Computed values

Compound, Space group, Case, Functional, Atomic volume [Å³ per atom]
Si4CSn3, Pm, +0.8% uniaxial strain along [100], r²SCAN, 22.0